DFT results

Formula	Symmetry	System	Functional	Remark	Specific surface energy [J/m2]
MnIr2Ni6	P-1	(001) surface, 21.6 Å film	MACE-MPA-0 (machine-learned potential)	not the ground state	2.56
SrO3	Aea2	(100) surface, 11.7 Å film	HSE06	-	0.48
(001)-oriented S<sub>4</sub>SnTi surface	P2<sub>1</sub>/c, #14	film thickness 6.1 Å	PBEsol	-	-0.11
Fe3Pt	I4/mmm	(100) surface, 5.5 Å film	HISS	doubtful: it includes the strain energy of another functional's geometry	1.69
(110)-oriented Al<sub>3</sub>NiPtRu surface	P4mm, #99	film thickness 4.3 Å	HSE06	doubtful: it includes the strain energy of another functional's geometry	1.97
(10-10)-oriented F<sub>3</sub>Ir surface	R-3c, #167	film thickness 7.1 Å	r2SCAN+rVV10	doubtful: it includes the strain energy of another functional's geometry	1.81
(101)-oriented ThCr2Si2-type As<sub>2</sub>BaRu<sub>2</sub> surface	-	film thickness 11.8 Å	vdW-DF	doubtful: it includes the strain energy of another functional's geometry	1.17
NiAuIn4	P4/mmm	(101) surface, 14.6 Å film	BEEF-vdW	doubtful: it includes the strain energy of another functional's geometry	0.61